Computed values

* hydroxyl-terminated bixbyite In₂O₃(111) with 3.4 bridging OH groups per square nanometer, band of the Mo-Cl stretch of Cl bonded to Mo (mixed with the skeletal bend at Mo bonded to Cl and three O; one mode per cell) at the reacting site after the step O-H* + MoO2Cl2 → O-MoO2Cl* + HCl, cell covering 1.8 square nanometres: PBEsol (remark: not checked against measurements; noisy force constants; the product may have lower forms; rough, from few k-points) sum of the two in-plane components of the infrared intensity per cell 2.0 km/mol
* aluminum nitride, Gd at the Al position, charge-neutral: r2SCAN gadolinium–nitrogen distance for the 3 closest nitrogen neighbors 2.18 Å, k_stretch(Gd–N) for the 3 nearest N atoms 12.2 eV/Å², separation between gadolinium and its 4th closest neighboring nitrogen atom 2.22 Å, Gd–N stretching force constant for the 4th nearest N atom 9.6 eV/Å²
* free pair of neutral selenium and bismuth atoms, lowest electronic state found, relative to the separated-atom limit: scalar-relativistic PBE0 (remark: not checked against measurements) interatomic potential energy U(r) at r = 0.35 Å 9676.6 eV, interatomic potential energy U(r) at r = 0.4 Å 6692.2 eV, interatomic potential energy U(r) at r = 0.45 Å 4723.5 eV, interatomic potential energy U(r) at r = 0.5 Å 3369.3 eV, interatomic potential energy U(r) at r = 0.6 Å 1819.4 eV, interatomic potential energy U(r) at r = 0.7 Å 1061.6 eV
* baddeleyite-type hafnium oxide, Ir interstitial defect, N↑ − N↓ equivalent to 0 μB at q = +3 and 1 μB at q = +2: DD-r2SCAN mass-weighted lattice relaxation ΔQ between the +3 and +2 charge states 4.40 amu^½ Å, maximum atomic displacement between charge states +3 and +2 0.52 Å
* amorphous Ga-Zn mixed oxide with a molar Ga-to-Zn ratio of 1:1, O atom (of a hydroxyl; neighbours Ga at 1.86 Å (which has 4 O), Zn at 2.14 Å (5 O); H at 0.979 Å; 0.98 Å from the defect) at interstitial H (charge -1; as a hydroxyl; nearest metals Ga at 2.3 Å, Zn at 2.5 Å, Zn at 2.8 Å, Zn at 2.9 Å and Zn at 3.0 Å): HSE06 ΔSCF on r2SCAN geometries (remark: a learned potential made the glass; metals trap two of the electrons, and in HSE06 such forms are almost never as stable as charge +1; includes a lasting rearrangement of the glass; without the cell's charged background, about 0.2 eV higher per unit of positive charge) O 1s core-level shift (CLS) from the mean O binding energy in the pristine film 1.03 eV
* bare (110) face of molybdenum, ethanol adsorbed, cell footprint 1.12 nm²: transition-state theory on r2SCAN+rVV10 Arrhenius activation energy for molecular desorption (250 °C) 0.99 eV, log10(ν_des / s⁻¹) for desorption of the intact molecule at 250 °C 16.7, decadic logarithm of the molecular desorption rate constant in s⁻¹ at 150 °C 4.9, decadic logarithm of the molecular desorption rate constant in s⁻¹ at 250 °C 7.1, decadic logarithm of the molecular desorption rate constant in s⁻¹ at 350 °C 8.7, decadic logarithm of the molecular desorption rate constant in s⁻¹ at 450 °C 9.7
* Pt₂Al (Pnma), r²SCAN geometry, b < a < c setting: HSE06 G/A (ballistic) across (001) 0.521 ×10¹⁵ S/m², G/A (ballistic) across (100) 0.344 ×10¹⁵ S/m², G/A (ballistic) across (010) 0.480 ×10¹⁵ S/m², G/A (ballistic) across (110) 0.439 ×10¹⁵ S/m², G/A (ballistic) across (101) 0.410 ×10¹⁵ S/m², G/A (ballistic) across (011) 0.504 ×10¹⁵ S/m²
* the gas-phase reaction GaH2Cl → GaHCl + H: a collision-limit estimate on r2SCAN-D4//PBE0-D3(BJ) (remark: not checked against measurements) upper-bound log10 k(p→∞) at 200 °C, with k in s⁻¹ -18.0, upper-bound log10 k(p→∞) at 300 °C, with k in s⁻¹ -11.9, upper-bound log10 k(p→∞) at 400 °C, with k in s⁻¹ -7.6
* InGaZnO4 (R3m) with Ce on 25% of the In sites (3.1×10²¹ cm⁻³), crystal with Ga and Zn in separate layers, periodic array of neutral dopants, at the undoped r2SCAN lattice, no spin-orbit coupling: r2SCAN (remark: not checked against measurements; dopant states pin the Fermi level, so the carrier count is an estimate) mean energy of the lowest majority-spin Ce f level in the conduction band (above the valence band edge) 2.87 eV, bottom of the lowest majority-spin Ce f level in the conduction band (above the valence band edge) 2.82 eV, top of the lowest majority-spin Ce f level in the conduction band (above the valence band edge) 2.88 eV, filling of the lowest majority-spin Ce f level in the conduction band 79 %, share on Ce of the lowest majority-spin Ce f level in the conduction band 98 %
* the first intermediate in the aqueous cleavage of the Zn-O bond of Zn(OH)(H2O)2-OZn(OH)(H2O)2 (a cluster model of an oxide of In, Ga, Zn or Sn, such as IGZO or ITO) by oxalic acid, 3 further explicit waters, etchant at 1 mol/L, a path on which the metal first binds the new group; at this point: with the bond whole and a new group other than water on the metal: B3LYP-D4/C-PCM Zn(central)–O(leaving) bond length 1.994 Å
* free pair of neutral selenium and tungsten atoms, lowest electronic state found, relative to the separated-atom limit: scalar-relativistic CCSD(T) (remark: not checked against measurements; lacks spin-orbit coupling, which matters here) interatomic potential energy U(r) at r = 1.6 Å 9.066 eV, interatomic potential energy U(r) at r = 1.8 Å -0.073 eV
* niobium arsenide (I4₁md), unsupported Ø 0.96 nm nanowire with [110] axial orientation, made, periodic Nb₁₀As₁₀ cell of 20 atoms, current parallel to the wire, at 300 K: PBEsol + non-self-consistent spin-orbit coupling on rescaled r2SCAN geometries (remark: not checked against measurements; partly reconstructed from the ideal cut) ballistic conductance for a Fermi level shift of -0.2 eV 3.36 G₀, ballistic conductance for a Fermi level shift of -0.1 eV 3.22 G₀, ballistic conductance for a Fermi level shift of +0.1 eV 3.57 G₀, ballistic conductance for a Fermi level shift of +0.2 eV 3.59 G₀